According to r²SCAN+rVV10, Ag_4 adsorbed on pristine CoSi₂(111) with an outermost Si-Co-Si trilayer (most stable horizontal arrangement) has a shortest Ag-Ag distance within the cluster of 2.85 Å, a shortest distance to a surface Co atom of 2.51 Å, a net Bader charge on the cluster of 0.11 e, a net Hirshfeld spin moment on the cluster of 0.0 μB and an adhesion energy against the free cluster frozen in this shape (positive if bound) of 9.10 eV.